Computed values

| compound | space group | method | result |
|---|---|---|---|
| BaAu3Ga4 | P4/mmm, No. 123 | r²SCAN | theoretical band gap 0.0 eV |
| NiTiF8 | Imm2, No. 44 | HSE06 | theoretical E_g (direct) 3.58 eV |
| PdHf2Te2 | I4/mmm, No. 139 | r2SCAN+rVV10 | elastic shear modulus 27 GPa; Young's modulus of elasticity 69 GPa |
| Ti7O6N2 | Fm-3m | r²SCAN | heat of formation -2.6 eV/atom |
| Mg2In4SeS7 | Cm, No. 8 | an optimally tuned hybrid with spin-orbit coupling | theoretical band gap 2.1 eV |
| chalcopyrite BeSiN2 | - | r²SCAN | heat of formation -1.4 eV/atom |
| Si4O8Se | P1, No. 1 | r²SCAN | total magnetic moment per atom 0.0 μB per atom |
| Cs2AgLaCl6 | Fm-3m, No. 225 | r2SCAN+rVV10 | B_0 29 GPa |